Calculated properties

Y3GeTe2 (space group C2/m, #12) | HSE | calculated band gap 0.00 eV